Computed values

Task: estimate the r2SCAN on HSE06 geometries result for Cᵢ in 4H-SiC (space group P6₃mc) (4H polytype, charge +1, spin 1/2, about C1 symmetry, nucleus: C with 1 C at 1.31 Å and 2 Si at 1.82 to 1.83 Å, part of the defect and with the most spin).
Answer: Voronoi spin population of the atom 0.460 electrons